A Cl atom (bonded to Ta, and to Hf of the surface; Cl-Ta 2.40 Å, Cl-surface Hf 2.85 Å) of intact adsorbed TaCl5 on bare monoclinic HfO2(001) (coverage 0.95 per nm²) was studied in PBEsol ΔSCF on r2SCAN+rVV10 geometries (remark: not checked against measurements; the surface is metastable, as it has a lower form; at best metastable, as a reacted form is lower), where its Cl 2p3/2 CLS relative to gas-phase TaCl$_5$ (Cl bonded to Ta, averaged over 5 atoms) equals -1.18 eV.